With r2SCAN+rVV10, we obtain for a polar o-phase (Pca21) Hf0.5Zr0.5O2 (111) film with 10 layers of metal ions and vacuum on both sides (polar axis c, Hf and Zr in alternate planes, with 1 × (OH⁻ added on the positive face and H⁺ added on the negative face) per 45 Å² cell) (remark: the same calculation in HSE06 missed its lab check; sensitive to the arrangement of H; the k-mesh can miss a band edge) an E_vac − E_VBM(bulk) at the positive polar surface of 7.17 eV and an ionization energy from the bulk VBM at the negative polar surface of 6.22 eV.